Task: estimate the RPBE result for B diffusion in bulk hcp Ru (remark: the same calculation in r2SCAN missed its lab check).
Answer: activation energy including any defect formation 1.67 eV

Task: estimate the r²SCAN-D4//ωB97X-D3(BJ) result for the reactant complex of the gas-phase protolysis MoH2(EtCp)2 + HI → MoH2(EtCp)I + EtCpH (singlet; EtCpH: 1-ethylcyclopentadiene) (remark: not checked against measurements).
Answer: enthalpy at 298 K relative to the separated reactants -39.0 kJ/mol

Task: estimate the PBEsol ΔSCF on r²SCAN geometries result for As on Ga's site next to Te on As's site in zinc-blende GaAs [F-43m] (charge +1, atom: As with 3 As at 2.46 Å and 3 Ga at 3.08 Å, part of the defect) (remark: such values missed their lab check; one k-point can split like atoms by about 0.3 eV).
Answer: core-level As 3d binding-energy shift (relative to the perfect crystal) 0.98 eV

Task: estimate the r²SCAN result for a-Ga-Zn-O (Ga:Zn = 1:2) containing an Cl_i defect (Fermi level at the conduction band edge, relative to ½Cl$_{2}$) (remark: a learned potential made the glass; not checked against measurements).
Answer: standard deviation over sites of the formation energy (charge -1) 0.29 eV

Q: What does GGA-PBEsol give for Ni at the Mo(110)/N-terminated wurtzite AlN(000$\bar{1}$) coincidence interface (one solute atom per 0.84 nm², with AlN strained 1.4% and -0.6% to fit a 6:5 surface-cell match at 19.5° rotation) (remark: the same calculation in r2SCAN missed its lab check; an idealized interface, with no sites tried inside the AlN)?
A: The Rice-Wang change in the work of separation per solute atom (negative if embrittling) (solute on the Mo fracture surface) is 0.16 eV.

Q: What does GGA-PBEsol give for the band of the umbrella of GeH3 bonded to Si (2 modes per cell) at the reacting site after the step Ge2H6(g) → GeH3* + GeH3* (at the two atoms of one dimer (bare Si and bare Si)) on 2×1 Si$_{0.5}$Ge$_{0.5}$(001) with an adlayer of hydrogen everywhere but the reacting site (cell area 2.5 nm²) (remark: the product may have lower forms)?
A: The harmonic wavenumber (intensity-weighted mean) is 734 cm-1.

Q: What does ωB97X-D3(BJ) give for the gas-phase silylation Hf(N(CH3)2)3Cp + Si2H6 → Hf(N(CH3)2)2(SiH3)Cp + SiH3N(CH3)2?
A: The reaction entropy at 298 K and 1 bar is 20.3 J/(mol K) and the zero-point contribution to the reaction enthalpy is 3.9 kJ/mol.

Q: What does r²SCAN+rVV10 give for a short-circuited TiN(111)/Hf$_{0.5}$Zr$_{0.5}$O$_{2}$(001)/TiN(111) capacitor with a polar Pca2_1 film and Ti-terminated electrodes (8 cation planes thick, ordered alloy, rock-salt TiN strained to fit the film, abrupt single-domain model, polarization counted from cubic fluorite, with Sc in place of all the outermost cations and 1/2 O removed for each outermost cation at its top interface, at the top electrode) (remark: this method missed its lab check; includes any change in the interface's bonding)?
A: The effective screening length is 0.176 Å.

Q: What does HSE06-D3(BJ)//r²SCAN+rVV10 give for the etch step (*N)2SiF2 + H(g) → (*N)SiF2• + *NH (H• breaking the Si-N back bond, from the N side; once the site has reacted with 1 HF) on amorphous Si$_{3}$N$_{4}$ surface with 4.3 F/nm² and 4.3 NH/nm² (cleaving the 1.74 Å bond of one Si at the site, initially bound to F (1.58, 1.58 Å) and N (1.72, 1.74 Å), 1.16 nm² slab cell) (remark: one patch of a glass that a learned potential made; one site of one small amorphous model; the surface is metastable, as it has a lower form)?
A: The theoretical gap of the thin slab with its surface states (before the step) is 5.05 eV, the highest occupied level of the slab (before the step, relative to vacuum) is -6.97 eV and the lowest unoccupied level of the slab (before the step, relative to vacuum) is -1.92 eV.

Q: What does r²SCAN give for the substitutional-interstitial Pt-H pair (Pt on the Ni site) in nickel monosilicide (NiSi) [Pnma, No. 62] (structure type: MnP, supercell size: 96 sites)?
A: The Pt-H distance (in the most stable configuration found) is 3.38 Å.

Task: estimate the HSE06 (partly with r²SCAN force constants) + T-matrix and Boltzmann transport result for an Au$_\text{In}$ center in ZB indium(III) arsenide (1×10^20 uncharged defects per cm³, each with 2 unpaired electrons) (remark: the same calculation in r2SCAN missed its lab check; leaves out scattering by the defect's spin or reorientation; from a small supercell, whose images affect the defect strongly).
Answer: lattice thermal conductivity at 300 K (free paths limited by boundaries to 20 nm) 2.38 W/(m K), lattice thermal conductivity at 300 K (free paths limited by boundaries to 100 nm) 4.02 W/(m K) and lattice thermal conductivity at 300 K (free paths limited by boundaries to 1000 nm) 5.96 W/(m K)

Q: What does r²SCAN+rVV10//rev-vdW-DF2 give for the reaction Zr(cyclo[CCHCHCHCH])(Cp)* → Zr(Cp)* + cyclo[CCHCHCHCH]* on Si-terminated ZrSi2(021) (axes c < a < b) (remark: this method puts whole depositions too far uphill)?
A: The reaction energy (each species adsorbed separately) is 0.53 eV.